Q: What does PBE0-D3(BJ)/SMD//B3LYP-D4 with no outer waters give for the aqueous conversion of [CoCl3(H2O)3]⁻ (distorted octahedral, quartet) to [CoCl3(H2O)2]⁻ (trigonal bipyramidal, quartet) (balanced by liquid water) (remark: not checked against measurements)?
A: The ΔG⦵ at 25 °C is -6.0 kJ mol⁻¹.